a-InGaZnO₄ at a low density of 5.24 g/cm³, O atom (neighbours Ga at 1.82 Å (which has 4 O), Zn at 1.99 Å (5 O), In at 2.05 Å (6 O)), pristine, quenched model 5, 1 eV broadening, energies calibrated against the measured ZnO peak
functional: r2SCAN with half a core hole
remark: not checked against measurements; a learned potential made the glass
cross section at the 1st of 4 maxima in the O K-edge NEXAFS spectrum: 1.04 Mb
σ_abs at O K-edge peak 2 of 4: 0.81 Mb
peak absorption cross section σ_peak at the oxygen K edge (3rd peak out of 4): 0.67 Mb
O K-edge absorption cross section at the 4th of 4 peaks: 0.60 Mb